Simulation summary

Formula	Symmetry	Case	Functional	Remark	Result
amorphous ternary oxide containing indium and gallium in a mole ratio of 2 to 1	-	O atom (of a hydroxyl; neighbours Ga at 1.93 Å (which has 5 O), In at 2.34 Å (6 O), In at 2.40 Å (5 O); H at 0.984 Å; 0.98 Å from the defect) at interstitial H (charge -1; as a hydroxyl; nearest metals Ga at 2.4 Å, In at 2.5 Å, In at 2.7 Å, In at 2.9 Å and In at 3.0 Å)	r²SCAN	such values missed their lab check; a learned potential made the glass; the structure isn't a minimum in HSE06; it may ionize in a larger cell; metals trap two of the electrons, and in HSE06 such forms are almost never as stable as charge +1	nuclear quadrupole coupling constant C_Q of ¹⁷O -5.61 MHz; EFG asymmetry parameter η 0.69
H in place of one Rh atom 0.7 Å below the stepped Rh(211) surface	-	H sits at the side of the vacancy, whose formation is included	rev-vdW-DF2	this method missed its lab check on pure metals	substitutional energy of H in place of Rh (H from ½ H2 gas, Rh to bulk Rh) 0.73 eV; segregation energy ΔE_seg referenced to a like site 4.5 Å beneath the surface (negative values favour this site) -1.11 eV
bare Ir(111)	-	band of the rock of CH3 bonded to C (mixed with the twist of CH2 bonded to C and Ir; the higher in wavenumber of 2 such; one mode per cell) at the reacting site before the step Et* + H* → C2H6 (earlier: C2H6 dissociates at a bond to H), 1.0 nm² cell	rev-vdW-DF2	such values missed their lab check in r2SCAN+rVV10	wave number (harmonic) 1190 cm^-1
amorphous ternary oxide containing gallium and zinc in a mole ratio of 5 to 1	-	O atom (of a hydroxyl; neighbours Ga at 1.96 Å (which has 5 O), Ga at 1.97 Å (5 O); H at 1.005 Å; 1.01 Å from the defect) at interstitial H (charge +1; as a hydroxyl; nearest metals Ga at 2.3 Å, Ga at 2.4 Å, Ga at 2.5 Å, Ga at 2.6 Å and Ga at 3.4 Å), spectral broadening 1 eV, measured ZnO peak used as the energy calibration standard	r2SCAN with a full core hole	such values missed their lab check; a learned potential made the glass; includes a lasting rearrangement of the glass	O K-edge XAS peak position (5th of 5 peaks) 546.1 eV
reactant complex of the gas-phase protolysis Co(acac)2 + CH3OH → Co(CH3O)(acac) + Hacac	-	quartet; Hacac: acetylacetone (enol), acac: acetylacetonate	PW6B95-D3(BJ)//ωB97X-D3(BJ)	not checked against measurements	relative enthalpy at 298 K (vs. separated reactants) -29.2 kJ mol⁻¹
gas-phase protolysis Rh(MeCp)(chd) + HBr → Rh(chd)Br + MeCpH	-	MeCpH: 1-methylcyclopentadiene, chd: 1,3-cyclohexadiene	transition-state theory with Eckart tunneling on r2SCAN-D4//ωB97X-D3(BJ)	the same calculation in ωB97M-V missed its lab check on rates; a lower saddle may exist	decadic logarithm of the reaction rate constant in cm³ per molecule per second at 100 °C in the high-pressure limit -20.2; decadic logarithm of the reaction rate constant in cm³ per molecule per second at 200 °C in the high-pressure limit -18.9; decadic logarithm of the reaction rate constant in cm³ per molecule per second at 300 °C in the high-pressure limit -18.0; decadic logarithm of the reaction rate constant in cm³ per molecule per second at 400 °C in the high-pressure limit -17.4
Ga2O3 in the amorphous phase	-	O atom (bonded to 3 Ga; 2.89 Å from the defect) (the lower in coupling of 2 such) at an O vacancy holding one H (charge +1; as H on metal; the missing O was bonded to 3 Ga; nearest metals Ga at 1.7 Å, Ga at 1.9 Å, Ga at 2.8 Å, Ga at 2.9 Å and Ga at 3.2 Å)	r²SCAN	such values missed their lab check; a learned potential made the glass	nuclear quadrupole coupling constant C_Q of ¹⁷O 4.97 MHz; EFG asymmetry parameter η 0.37
the reaction Ni(CH2CHCH2)(Cp)* → Ni(CH2CHCH2)* + (Cp)* on Si-terminated NiSi2(111) precovered with 2.6 N(CH3)2 per nm²	-	1.15 nm² cell	optB88-vdW//rev-vdW-DF2	the same calculation in rev-vdW-DF2 missed its lab check on clean surfaces' barriers	activation energy (E_a) relative to the adsorbed reactant state 0.57 eV; transition-state energy referenced to the vapor-phase reactant -0.92 eV
O4SiZr	I4_1/amd	substitutional Sr impurity at the Si site, each chemical potential set to the energy per atom of the pure element	rev-vdW-DF2 with HSE06 band edges	not converged with the cell's size; not checked against measurements	defect formation energy with E_F halfway between the VBM and CBM 6.44 eV; equilibrium charge state for a mid-gap Fermi level -2 e
MgO	Fm-3m	Na–vacancy defect pair (Na_Mg–V_O), charge 0, spin 1/2, about C4v symmetry, nucleus: Na with 5 O at 2.21 to 2.22 Å, part of the defect, 4.27 Å from the atom with the most spin	r2SCAN on HSE06 geometries	the isotropic part lacks core polarization	isotropic part of the sodium-23 hyperfine tensor 37.0 MHz; ²³Na dipolar hyperfine coupling T (A∥ = a_iso + 2T) 7.06 MHz
AlRu	Pm-3m	rhenium atoms randomly occupying aluminum lattice sites, defect-to-lattice-site ratio 11.8:100, corresponding to 24% of the aluminum positions	PBEsol	-	typical Re–Re NN distance 2.82 Å; typical separation of Re from its nearest Al neighbour 2.97 Å; typical separation of Re from its nearest Ru neighbour 2.55 Å; typical Al–Al NN distance 2.93 Å; typical separation of Al from its nearest Ru neighbour 2.56 Å; typical Ru–Ru NN distance 2.94 Å
dissociation of adsorbed MoO2I2 into adsorbed MoOI2 and O on O-precovered Mo(110) (10.7 O atoms per nm²)	-	A = 1.12 nm²	RPBE//rev-vdW-DF2	the layer rearranges into a higher form than its reference, and a lower one may exist; it may split as it lands; the layer has a lower arrangement that the search missed; the barrier may be far too high, as the path may not begin at the reactant's lowest pose	activation energy (E_a) relative to the adsorbed reactant state 0.48 eV
Al(100) surface carrying 12.6 adsorbed iodine atoms per nm², with no termination before adsorption	-	reaction I(g) → I(surface), cell area 1.27 nm²	RPBE//r2SCAN+rVV10	r2SCAN+rVV10 missed its lab check; a lower structure may exist; a rebuilt layer, which a real surface needn't reach	mean energy of reaction for building up this coverage from zero -1.74 eV
thermal Ni ALD on Ni(111) with CpNi(allyl) dosed before H2O2	-	doses: 10 Pa for 2 s then 100 Pa for 10 s, with 5 s purges	a mean-field microkinetic model on RPBE//rev-vdW-DF2 (worse than guessing on published processes)	this model missed its lab check; the model has no sink for the precursor's carbon, so any that stays limits growth; no growth of Ni; that may be false, as this functional puts deposition too far uphill	net growth per cycle (GPC) of Ni at 100 °C 0.00 atoms/nm²; net growth per cycle (GPC) of Ni at 200 °C 0.00 atoms/nm²; net growth per cycle (GPC) of Ni at 300 °C 0.00 atoms/nm²; net growth per cycle (GPC) of Ni at 400 °C 0.00 atoms/nm²
oxygen vacancy with incorporated hydrogen near the interface between amorphous La2O3 and the amorphous SiO2 beneath it	-	3.1 Å into the a-La2O3 from interface 1	HISS	one site in one model; a lower structure may be missing; the passivant doesn't stay bonded at the defect; includes a wider rearrangement of the stack; not checked against measurements	ΔE_pass relative to H2 molecules, E_F at mid-gap of a-La2O3 (negative = exothermic) -1.33 eV
CH2CHCH2 on the Ni-terminated (100) surface of δ-Ni2Si (axes b < a < c) bearing 5.7 SiCl species per nm²	-	A = 1.05 nm²	rev-vdW-DF2	this method missed its lab check on clean surfaces; the layer rearranges into a higher form than its reference, and a lower one may exist	ΔE_f [CH4(g)/H2(g) reference] 2.42 eV; change in adsorbate binding energy from the clean surface (positive = weakened, negative = strengthened) 0.47 eV
(Li, Hf) co-doped layered hexagonal GaN with 8.33% Li and 16.7% Hf on the cation sites, layers held flat	-	0 GPa, Ga36Hf8Li4N48 quasirandom supercell, single configuration	HSE06 on r2SCAN+rVV10 geometries	not checked against measurements	highest occupied level relative to that of the wurtzite phase, aligned at the anions 0.22 eV; conduction band minimum relative to that of the wurtzite phase, anion-aligned -0.05 eV
amorphous ternary oxide containing gallium and zinc in a mole ratio of 1 to 1	-	Ga atom (bonded to 4 O; 3.20 Å from the defect) at an O vacancy (charge +2; the missing O was bonded to 2 Ga and 1 Zn; nearest metals Zn at 1.8 Å, Ga at 2.0 Å, Ga at 2.4 Å, Ga at 3.0 Å and Zn at 3.2 Å)	HSE06 on r2SCAN geometries	such values missed their lab check; a learned potential made the glass	nuclear quadrupole coupling constant C_Q of ⁷¹Ga 23.1 MHz
H3PO4-promoted aqueous hydrolysis of the Si–H bond in a Si(SiH3)2F-H cluster representing silicon	-	associative pathway, 3 additional explicit waters, etchant concentration 1 mol/L	r2SCAN-D4/SMD//B3LYP-D4	this method missed its lab check	free energy of the pre-reaction complex with respect to the isolated reactants at 25 °C 13.8 kJ mol⁻¹; Gibbs energy of activation Δ‡G for TS1 measured from the isolated reactants (formation of the Si-O bond, 25 °C) 80.3 kJ mol⁻¹; ΔG(INT1, adduct) at 25 °C relative to separated reactants 55.8 kJ mol⁻¹; ΔG(separated reactants → adduct Int2) at 25 °C 57.6 kJ mol⁻¹; ΔG_TS3 relative to the separated reactants, Si-H cleavage coupled to H transfer, 25 °C 63.3 kJ mol⁻¹; free energy of the product complex with respect to the isolated reactants at 25 °C -51.6 kJ mol⁻¹
polar orthorhombic (Pca21) Hf0.75Zr0.25O2 with Sc on 6.25% of the cation sites and compensating vacancies on 1.56% of the O sites	-	stress-free, one quasi-random Hf23Zr7Sc2O63 cell, uniform polarization reversal with the polar and spacer layers swapping roles	PBEsol	not checked against measurements; another path to the same state is lower	energy barrier for polarization reversal 100.3 meV per formula unit
hydrogen-passivated Si0.5Ge0.5(100)-2×1 surface (one H on each dimer atom)	-	surface Si atom (bonded to 3 Ge, and to N of the adsorbate; level with the adsorbate-free surface's top heavy atom) beside reacted NH (turned into NH2 (with H from the slab, on Si)), areal coverage of 0.82 per square nanometer	HSE06 ΔSCF on r2SCAN+rVV10 geometries	one random arrangement of the alloy; other products may be lower	Si 2p3/2 core-level binding energy (CLBE, from the surface's pre-adsorption vacuum level, aligned to one measured peak) 104.61 eV; Si 2p3/2 CLS relative to the substrate component 0.61 eV
baddeleyite-type HfO2	-	La–N defect pair (La_Hf–N_O), charge -1, spin 1/2, on the O site with 4 Hf at a mean 2.20 Å, about C1 symmetry, nucleus: O with 4 Hf at 2.11 to 2.32 Å, 2.58 Å from the atom with the most spin	r2SCAN on HSE06 geometries	this charge is never the stable one; in a test radical the isotropic part was over 25% off the all-electron value	isotropic ¹⁷O hyperfine constant A_iso -16.7 MHz; anisotropic ¹⁷O hyperfine coupling constant b (A∥ = a + 2b) -6.29 MHz
Ta2C	P-3m1	interstitial In	optB86b-vdW on r2SCAN geometries	not checked against measurements; it pushes an atom of C off its site	solution energy of In relative to bulk In 8.37 eV
TaC	Fm-3m	free-standing 1.01 nm diameter [100] nanowire, 32 atoms per repeat, as Ta16C16, 300 K, current along the wire	PBEsol on rescaled r2SCAN geometries	not checked against measurements	ballistic conductance G_b 9.99 G₀; G_ballistic/A 0.981 ×10¹⁵ S/m²; ballistic conductance per unit area relative to bulk 1.03; σ/σ_bulk (same constant τ) 0.701
wurtzite Zn0.67Mg0.33O containing 16.7 at.% strontium relative to total cations	-	0 GPa, Zn24Mg16Sr8O48 quasirandom supercell, single configuration	PBEsol	not checked against measurements	clamped static relative permittivity perpendicular to the c axis 8.65; ε_zz (static, z ∥ c) at constant strain 9.69
cubic O3SrTi	-	substitutional Ce impurity at the Sr site	G0W0@r2SCAN + r2SCAN relaxation energies	less sure for a partly filled d or f shell; the host's gap is unsure; a doubtful quasiparticle; not converged with the cell's size; not checked against measurements	(2+/+) double donor level above the valence band 1.56 eV
alpha-quartz O2Si	P3_221	Ge–Zr defect pair (Ge_Si–Zr_Si), net spin moment: 0 μB for charge 0, 1 μB for charge -1	DD-r2SCAN	the same atoms are lower as another defect; the pair isn't bound at some charges; one vibration describes it poorly; such values missed their lab check	Huang–Rhys factor for lattice relaxation after the charge-state change -1 → 0, evaluated in charge state 0 160; effective harmonic phonon energy of the q = 0 potential energy curve in the 0/-1 configuration coordinate diagram 20 meV; effective harmonic phonon energy of the q = -1 potential energy curve in the 0/-1 configuration coordinate diagram 24 meV; PL FWHM (0 K, hole capture, initial charge -1) 0.67 eV
bare Ge(100) in the p(2×2) buckled-dimer reconstruction	-	intact adsorbed acetone, areal coverage of 0.78 per square nanometer	r2SCAN on r2SCAN+rVV10 geometries	-	vacuum level (VL) shift due to the adsorbate, referenced to the adsorbate-free surface -0.12 eV
MFM capacitor at V = 0 (film: Pca21 Hf0.5Zr0.5O2 (001), both electrodes: TiN (111) with Ti termination)	-	8 cation planes thick, ordered alloy, rock-salt TiN strained to fit the film, abrupt single-domain model, polarization counted from cubic fluorite, polarized from bottom to top, with one O vacancy between cation planes 5 and 6 from the bottom, on a site that is threefold in the bulk, one per 79 Å², neutral cell	RPBE on r2SCAN+rVV10 geometries	not checked against measurements; the film became distorted at an interface	uncorrected vacancy formation energy referenced to O2 at 0 K 5.70 eV
amorphous MgAl2O4	-	one Kr atom, at one cell's lowest site, centred 2.31 Å from the nearest atom of the undisturbed glass, closest contact Kr to Mg 2.60 Å	rev-vdW-DF2 on r2SCAN+rVV10 geometries	not checked against measurements; a learned potential made the glass; bonds of the glass change	gas insertion energy E_ins (w.r.t. the free gas, negative for binding) 1.28 eV
gaseous TeH(NEt2)	-	name: (diethylamido)hydridotellurium	binary-encounter-Bethe (BEB) theory on Hartree-Fock orbitals with an ωB97M-V threshold	not checked against measurements	electron ionization (EI) cross-section peak energy 69 eV
rhombohedral perovskite AlLaO3	-	He interstitial migration, path: the lowest for long-range travel, charge 0	r²SCAN	rough, as the host's stress is far from linear; depends on the cell's size; not checked against measurements	lowest principal value of the elastic dipole difference, saddle point minus orientation-averaged ground state (positive = expansive) -5.0 eV; middle principal value of the elastic dipole difference between the transition state and the orientational average of the ground state, positive for expansion -3.7 eV; largest eigenvalue of ΔP_ij = P_ij(saddle) − ⟨P_ij(ground state)⟩ averaged over orientations (positive for lattice expansion) 16.0 eV